compound, case, method, remark, mean initial-state O 1s binding-energy shift (relative to the same atoms without the defect) [eV]
glassy InGaZnO₄, "13 non-hydroxyl O atoms (those within 4 Å of the defect) at interstitial H (charge +1; as a hydroxyl; nearest metals Zn at 2.3 Å, Zn at 2.3 Å, Zn at 2.5 Å, In at 2.6 Å and Ga at 2.9 Å)", r2SCAN, "not checked against measurements; a learned potential made the glass; without the cell's charged background, about 0.2 eV higher per unit of positive charge", 0.13
amorphous In-Ga-Zn oxide (In:Ga:Zn = 4:2:3), "12 O atoms (those within 4 Å of the defect) at an O vacancy (charge +2; the missing O was bonded to 1 In, 1 Ga and 1 Zn; nearest metals Zn at 2.1 Å, Ga at 2.4 Å, In at 2.5 Å, In at 3.0 Å and Zn at 3.0 Å)", r2SCAN, "not checked against measurements; a learned potential made the glass; without the cell's charged background, about 0.2 eV higher per unit of positive charge", 0.09
amorphous ternary oxide containing indium and zinc in a mole ratio of 1 to 2, "11 O atoms (those within 4 Å of the defect) at an O vacancy (charge +2; the missing O was bonded to 3 In and 2 Zn; nearest metals Zn at 2.2 Å, In at 2.4 Å, In at 2.4 Å, Zn at 2.4 Å and In at 2.6 Å)", r2SCAN, "not checked against measurements; a learned potential made the glass; without the cell's charged background, about 0.2 eV higher per unit of positive charge", 0.35
a-In–Ga–Zn–O with cation ratio In:Ga:Zn = 2:1:1, "9 non-hydroxyl O atoms (those within 4 Å of the defect) at interstitial H (charge -1; as a hydroxyl; nearest metals In at 2.5 Å, Zn at 2.5 Å, In at 2.6 Å, In at 2.6 Å and Zn at 2.7 Å)", r2SCAN, "not checked against measurements; a learned potential made the glass; metals trap two of the electrons, and in HSE06 such forms are almost never as stable as charge +1; without the cell's charged background, about 0.2 eV higher per unit of positive charge", -0.11
a-In–Ga–Zn–O with cation ratio In:Ga:Zn = 1:3:2, "10 non-hydroxyl O atoms (those within 4 Å of the defect) at interstitial H (charge -1; as a hydroxyl; nearest metals Ga at 2.4 Å, Zn at 2.7 Å, Ga at 2.9 Å, In at 3.1 Å and In at 3.2 Å)", r2SCAN, "not checked against measurements; a learned potential made the glass; metals trap two of the electrons, and in HSE06 such forms are almost never as stable as charge +1; includes a lasting rearrangement of the glass; without the cell's charged background, about 0.2 eV higher per unit of positive charge", -0.15
amorphous In-Ga-Zn oxide (In:Ga:Zn = 2:1:2), "12 O atoms (those within 4 Å of the defect) at an O vacancy (charge 0; the missing O was bonded to 2 In and 2 Zn; nearest metals Zn at 1.8 Å, In at 1.9 Å, Zn at 2.2 Å, In at 2.5 Å and In at 2.9 Å)", r2SCAN, not checked against measurements; a learned potential made the glass; it may ionize in a larger cell, 0.11
amorphous In-Ga-Zn oxide (In:Ga:Zn = 2:2:1), "12 non-hydroxyl O atoms (those within 4 Å of the defect) at interstitial H (charge -1; as a hydroxyl; nearest metals Ga at 2.4 Å, Zn at 2.4 Å, Ga at 2.6 Å, In at 2.8 Å and Zn at 2.9 Å)", r2SCAN, "not checked against measurements; a learned potential made the glass; it may ionize in a larger cell; metals trap two of the electrons, and in HSE06 such forms are almost never as stable as charge +1; without the cell's charged background, about 0.2 eV higher per unit of positive charge", -0.04
amorphous In-Ga-Zn oxide (In:Ga:Zn = 1:2:1), "17 O atoms (those within 4 Å of the defect) at an O vacancy holding two H (charge 0; as two H on metals; the missing O was bonded to 3 In; nearest metals In at 2.1 Å, In at 2.1 Å, In at 2.1 Å, Ga at 3.2 Å and Zn at 3.7 Å)", r2SCAN, not checked against measurements; a learned potential made the glass, 0.07
a-In–Ga–Zn–O with cation ratio In:Ga:Zn = 1:3:6, "13 O atoms (those within 4 Å of the defect) at an O vacancy holding one H (charge +1; as H on metal; the missing O was bonded to 1 Ga and 3 Zn; nearest metals Zn at 1.8 Å, Zn at 1.9 Å, Zn at 2.3 Å, Ga at 2.8 Å and Zn at 3.3 Å)", r2SCAN, "not checked against measurements; a learned potential made the glass; without the cell's charged background, about 0.2 eV higher per unit of positive charge", 0.10